Computed values

Crystal	System	Method	Remark	Result
o-HfO₂(100) on a-SiO₂	interstitial H (charge -1; 1.1 Å into the orthorhombic HfO2 from the interface; nearest its centre are H at 0.0 Å, Hf at 2.0 Å and Hf at 2.0 Å) in a stack	PBEsol on HSE06 geometries	atoms' shifts narrowly missed their lab check; one small model of the interface	initial-state Hf 4f binding-energy shift caused by the defect (one atom 2.0 Å from the defect's centre, the lower in value of 2 sorts there) -0.52 eV; initial-state Hf 4f binding-energy shift caused by the defect (one atom 2.0 Å from the defect's centre, the higher in value of 2 sorts there) -0.32 eV; initial-state O 1s binding-energy shift caused by the defect (one atom 2.2 Å from the defect's centre, the lower in value of 2 sorts there) -0.51 eV; initial-state O 1s binding-energy shift caused by the defect (one atom 2.2 Å from the defect's centre, the higher in value of 2 sorts there) -0.28 eV; initial-state O 1s binding-energy shift caused by the defect (one atom 2.3 Å from the defect's centre) -0.25 eV; initial-state O 1s binding-energy shift caused by the defect (one atom 2.5 Å from the defect's centre, the lower in value of 2 sorts there) -0.43 eV
amorphous SiO2 with 4.1 F per nm²	Hf atom (bonded to 4 F, and to 2 O of the surface) of intact adsorbed HfF4, coverage 0.69 per nm²	r²SCAN on r²SCAN+rVV10 geometries	one small patch, and a learned potential made the glass; the surface is metastable, as it has a lower form	Bader charge of Hf (ground state) 2.71 e; Bader charge of Hf (with the core hole, counting its charge) 2.98 e; adsorbate's gain of Bader electrons with the core hole (which overstates the charge transfer) 0.16
β-Si₃N₄(0001) with 6.0 NH₂/nm² and 6.0 NH/nm²	band of the Si-C stretch of CH3 bonded to Si (the lower in wavenumber of 2 such; one mode per cell) at the reacting site after the step N-H* + SiMe2(NMe2)2 → N-SiMe(NMe2)2* + CH4, 1.5 nm² supercell	PBEsol	not checked against measurements; the product may have lower forms; rough, from few k-points	infrared intensity (per cell, summed over both in-plane directions) 63 km/mol
4H-silicon carbide	Rhᵢ center, 4H polytype, charge +2, spin 1/2, about Cs symmetry, nucleus: Si with 4 C at 1.86 to 1.88 Å, 4.05 Å from the atom with the most spin	HSE06	the isotropic part lacks core polarization	isotropic ²⁹Si hyperfine coupling a -56.8 MHz; axial ²⁹Si hyperfine coupling b (A∥ = a + 2b) -7.74 MHz
amorphous Ga-Zn oxide (Ga:Zn = 5:1)	O atom (neighbours Ga at 1.86 Å (which has 4 O), Ga at 1.86 Å (4 O), Ga at 1.97 Å (4 O); 2.4 Å from the defect) at an O vacancy (charge 0; the missing O was bonded to 3 Ga; nearest metals Ga at 1.4 Å, Ga at 1.6 Å, Ga at 2.0 Å, Ga at 2.8 Å and Zn at 3.1 Å)	r2SCAN	such values missed their lab check; a learned potential made the glass	quadrupole coupling C_Q of ¹⁷O 5.81 MHz; field-gradient asymmetry η 0.86
argutite (germanium oxide)	V_O-N_O complex, charge 0, spin 1/2, about C2v symmetry, nucleus: O with 3 Ge at 1.87 to 1.93 Å, 1.87 Å from the atom with the most spin, mean of 4 alike	HSE06	this charge is never the stable one	isotropic ¹⁷O hyperfine coupling a -43.1 MHz; axial ¹⁷O hyperfine coupling b (A∥ = a + 2b) -5.67 MHz; quadrupole coupling eQVzz/h of ¹⁷O 7.73 MHz; field-gradient asymmetry η 0.11; net spin on the atom (in its Voronoi cell) 0.042 electrons; net s spin on the atom (in its PAW sphere) 0.005 electrons
amorphous oxide of In and Ga in the atomic ratio 1:5	Ga atom (neighbours O at 1.82, 1.84 and 1.88 Å; H at 1.59 Å; nearest metal Ga at 2.87 Å; 1.59 Å from the defect) at an O vacancy holding two H (charge +2; as one H on metal and a hydroxyl; the missing O was bonded to 3 Ga; nearest metals Ga at 1.8 Å, Ga at 2.1 Å, Ga at 2.1 Å, Ga at 3.1 Å and Ga at 3.6 Å)	LAK ΔSCF on r²SCAN geometries	not checked against measurements; a learned potential made the glass; without the cell's charged background, about 0.2 eV higher per unit of positive charge	core-level Ga 2p binding-energy shift (relative to its element's mean in the defect-free film) -0.04 eV
mono-H-terminated Si(110), one H per top-layer Si	etch step (*Si)(*SiH)2SiBr + Br(g) → (*SiH)2SiBr2 + *Si• (Br• breaking the Si-Si back bond), surface unit cell of 1.25 nm²	HSE06-D3(BJ)//r²SCAN+rVV10 with a ωB97M-V cluster correction	r2SCAN+rVV10 missed its lab check on barriers; a barrierless path may exist; a lower path may exist; semilocal DFT tends to lower or remove radicals' barriers; the etchant has already bound at the start; the saddle may be that of another motion; without the halogen atom's spin-orbit coupling	transition-state energy (relative to the separated reactants) 0.01 eV
oxygen interstitial near the heterointerface of an amorphous HfO₂ film on amorphous In₃GaZn₂O₈	host a-In₃GaZn₂O₈, depth from interface 2: 5.4 Å, bonded neighbors: 2 O at q = +2, 2 In and 1 Zn at q = -2	TASK	one site in one model; its depth differs with its charge; the same calculation in HSE06 missed its lab check	effective correlation energy U (charge +1) -0.22 eV
adsorbate-free Ir(111)	band of the antisymmetric N-H stretch of NH2 bonded to two Ir (2 modes per cell) at the reacting site after the step N2H4 → NH2* + NH2* (N2H4 dissociates at its N-N bond), 1.0 nm² supercell	rev-vdW-DF2	the product may have lower forms	mean length of the stretching bonds 1.026 Å
near-surface H migration away from the bulk at stepped Mo(321)	most weakly bound atom of a 10.8 atoms/nm² H adlayer (6 per cell), the rest remaining adsorbed, from its most stable site at a depth of 2.15–4.3 Å to its most stable subsurface site within 2.15 Å of the surface	r²SCAN+rVV10 on rescaled rev-vdW-DF2 geometries	not checked against measurements; not the effective barrier, as the route passes a lower minimum that would trap the atom	energy of the saddle point relative to the starting site (without zero-point energy) 0.33 eV
oxidative addition reaction Ru(CO)₄ + H₂S → RuH(SH)(CO)₄ in the gas phase	-	transition-state theory with Eckart tunneling on ωB97M-V//ωB97X-D3(BJ)	this method missed its lab check on rates; overstated, as the saddle lies below the reactants; may be far slower at low pressure	log10 of the reaction probability per collision (100 °C, high-pressure limit) -0.5; log10 of the reaction probability per collision (200 °C, high-pressure limit) -1.1; log10 of the reaction probability per collision (300 °C, high-pressure limit) -1.6; log10 of the reaction probability per collision (400 °C, high-pressure limit) -2.0